Simulation summary

amorphous Al2O3 between TaN(001) electrodes with 4.8 more O per nm², Ta atom (bonded to 5 N at 2.04 to 2.31 Å; 2.0 Å from the defect's centre; in the electrode's outer plane) at an O vacancy (2.0 Å into the amorphous Al2O3 from the electrode's outer plane) in a stack
functional: PBEsol ΔSCF on r2SCAN geometries
remark: atoms' shifts narrowly missed their lab check; one small model of the interface; the stack has a lower, rebuilt form; a lower structure may be missing
EB(Ta 4f, with defect) − EB(Ta 4f, same atom without defect): -0.65 eV
initial-state Ta 4f binding energy shift relative to the same atom in the defect-free structure: -0.41 eV
final-state contribution to the Ta 4f core-level shift relative to the same atom without the defect: -0.24 eV